Calculations on a thulium substitutional on zinc (Tm_Zn) in tetragonal Ga₂ZnGeN₄ (space group I4̄2m) with r2SCAN with HSE06 band edges (remark: 4f levels left out) yield a (+/0) CTL above the VBM of 2.96 eV and a donor ionization energy (+/0) of 0.03 eV. Calculations on the silicon–tungsten complex (Si_Hf–W_Hf) in monoclinic hafnium(IV) oxide with DFT-HSE06 yield an association energy (Fermi level at the host's own trapped hole's level, energy released on pairing) of 0.33 eV, an association energy (Fermi level in the middle of the gap, energy released on pairing) of 0.75 eV and an association energy (neutral defects, energy released on pairing) of 0.05 eV. With DFT-HSE06, we obtain for orthorhombic dicesium chromate(100) surface (space group Pnma) (outermost layer Cs, subsurface 2 O, O, Cr and O, from the bulk band edges) a valence band maximum below the vacuum level of 6.96 eV. With PBE0, we obtain for the scandium–silicon complex (Sc_Zr–Si_Zr) in m-zirconium(IV) oxide (remark: some electrons of Sc_Zr–Si_Zr(-3) may be the host's own; some electrons of Si_Zr(-2) may be the host's own) an association energy ((Sc_Zr–Si_Zr)′′′ from Sc_Zr′ + Si_Zr′′, energy released on pairing) of -0.13 eV. With r2SCAN with HSE06 band edges, we obtain for Fe on Zn's site in ilmenite-type ZnTiO3 (space group R-3) (remark: further charges may be stable) a zero-phonon transition energy for hole capture by the q = 0 defect of 3.05 eV, a relaxation energy E_rel (hole capture, initial charge 0) of 0.65 eV, a mean phonon energy ħω for hole capture at q = 0 of 77 meV, a lower limit of the Huang-Rhys parameter for hole capture at q = 0 of 8.4, a ΔEb (classical, nonradiative hole capture, q = 0) of 2.24 eV and a photoluminescence peak energy for radiative recombination of a valence-band hole with the defect in charge state 0 of 2.40 eV. Calculations on tetragonal Sc-Mg-Ga compound Sc₄Mg₃Ga(001) surface (space group P4/mmm) (outermost layer Mg, subsurface Sc and Mg) with DFT-r2SCAN yield an electron work function of 3.40 eV. Calculations on the chlorine–vacancy complex (Cl_Te–V_Te) in zinc-blende cadmium(II) telluride (space group F4̄3m) with DFT-HSE06 (remark: the host may rearrange around Cl_Te–v_Te(-1)) yield a net spin moment at charge -1 of 0 μB. With r2SCAN+rVV10 with HSE06 band edges, we obtain for an antimony substitutional on tellurium (Sb_Te) in sulvanite-type copper tantalum telluride a number of unpaired electrons (q = 0) of 1 and a number of unpaired electrons (q = -1) of 0.00.